| formula | method | lowest-energy spin multiplicity |
|---|---|---|
| gaseous W(C2H5)Br4 | ωB97M-V//ωB97X-D3(BJ) | 2 |
| gaseous Mo(CH3)2Cl3 | ωB97M-V//ωB97X-D3(BJ) | 2 |